Task: estimate the anisotropic Eliashberg theory in PBEsol result for HfNb2Ta (Fm-3m, #225).
Answer: superconducting temperature by anisotropic Eliashberg theory 20.5 K

Task: estimate the r²SCAN+U result for F2Mn (Pnma, #62).
Answer: density 4.35 g/cm³ and energy above competing phases 14 meV/atom
Experiment gives F2Mn (P42/mnm) a density of 3.98 g/cm³ (single crystal).

Task: estimate the r²SCAN result for Au2SbSn (P6_3/mmc, #194).
Answer: bulk modulus 88 GPa

Task: estimate the r²SCAN with independent particles and G0W0's gap result for DyNS2Zr (C2/m, #12) (gap: G0W0, wavelength: 589, thickness: 500).
Answer: spread of the onset of absorption between polarisations 0.29 eV, absorption coefficient at 589 nm 0.00 per μm, limiting solar efficiency of a film 500 nm thick 3.2 % and electronic permittivity by independent particles 6.58

Task: estimate the GGA-PBEsol result for BeCuSe2 (I-42d, #122).
Answer: shear modulus 11 GPa and Young's modulus 30 GPa

Task: estimate the r²SCAN result for O4Y2 (C2/m, #12).
Answer: calculated band gap 4.37 eV

Task: estimate the r²SCAN result for BaPd5Sb4 (P4/n, #85).
Answer: net magnetic moment 0.00 μB/atom

Q: What does r²SCAN give for a (0001)-oriented surface of RbSb2Zn2 (P-3m1, #164)?
A: The work function is 1.22 eV.

Task: estimate the r²SCAN result for AlCo4PSi6 (P-43m, #215) (spin-orbit: if heavy).
Answer: phonon-limited resistivity at 300 K along the best direction in r2SCAN, with any correction for spin-orbit coupling 13.63 μΩ cm, ratio of the highest to the lowest resistivity by direction in r2SCAN, with any correction for spin-orbit coupling 1.00, phonon-limited resistivity at 77 K by Ziman's formula in r2SCAN, with any correction for spin-orbit coupling 1.39 μΩ cm, rise of the phonon-limited resistivity with temperature at 300 K in r2SCAN, with any correction for spin-orbit coupling 0.404 % per K, Drude lifetime of the electrons at 300 K in r2SCAN, with any correction for spin-orbit coupling 10.4 fs and plasma energy in r2SCAN, with any correction for spin-orbit coupling 5.88 eV

Q: What does r²SCAN+rVV10 give for AlMgSbTe (R3m, #160) (temperature: 300)?
A: The lattice thermal conductivity along c at 300 K by the Boltzmann equation in r2SCAN is 12.71 W/(m K).

Q: What does r²SCAN, from the optical spectrum give for Co3RhSi8 (Pm-3m, #221)?
A: The plasma energy of the free electrons is 5.53 eV.

Task: estimate the r²SCAN+rVV10 result for In2NbS2 (P-6m2).
Answer: volume 21.8 Å³/atom

Q: What does r²SCAN+rVV10 give for As4Br3Ga4H4I (Pm, #6)?
A: The formation energy is -0.39 eV/atom.

Task: estimate the r²SCAN result for Ta2TiW (Fm-3m, #225) (remark: the magnetic order is undecided).
Answer: net magnetic moment 0.00 μB/atom

Q: What does r²SCAN give for ClRb (P6_3/mmc, #194)?
A: The density is 2.79 g/cm³, the energy above competing phases is 24 meV/atom and the cohesive energy is 3.22 eV/atom.
Experimentally, ClRb (NaCl structure, Fm-3m) has a cohesive energy of 3.17 eV per atom. Experimentally, ClRb (cubic, Fm-3m) has a density of 2.8 g/cm³ (given as specific gravity).

Task: estimate the r²SCAN result for LiSrO (P4/nmm).
Answer: shear modulus 30 GPa and Young's modulus 75 GPa

Task: estimate the r²SCAN result for ordered IrSn1.75Ge0.25 (P-43m, #215).
Answer: density 11.00 g/cm³, energy above competing phases 25 meV/atom, cohesive energy 4.83 eV/atom and states at Fermi level 0.46 per eV per atom

Q: What does r²SCAN, harmonic give for As3BeGa4Na2Ni (R3m, #160)?
A: The lowest optical phonon at Γ (negative if imaginary) by r2SCAN is 38 cm⁻¹, the highest phonon at Γ without the LO shift by r2SCAN is 512 cm⁻¹, the lowest phonon among the waves that double the cell (negative if imaginary) by r2SCAN is 14 cm⁻¹, the most imaginary phonon (negative, or 0 if there is none) by r2SCAN is 0 cm⁻¹, the top of the phonon spectrum by r2SCAN is 544 cm⁻¹ and the mean phonon frequency by r2SCAN is 184 cm⁻¹.

Task: estimate the r²SCAN+rVV10 result for NaSb5Te8 (P2/m, #10).
Answer: volume 32.3 Å³/atom

Task: estimate the HSE result for Ca2TaNbO4F2 (Ima2).
Answer: calculated band gap 2.51 eV

Q: What does r²SCAN give for ordered K7Mg6.5Zn0.5H8F13 (P-42m, #111)?
A: The formation energy is -2.32 eV/atom.

Task: estimate the r²SCAN, from the Fermi surface result for Sr2ZnSbO6 (Fm-3m).
Answer: mean plasma frequency 2.46 eV

Q: What does r²SCAN give for In6O12PbTl (R-3, #148)?
A: The bulk modulus is 152 GPa.

Task: estimate the r²SCAN result for a (321)-oriented surface of Ag8Al4La (I4/mmm, #139).
Answer: surface energy 1.16 J/m2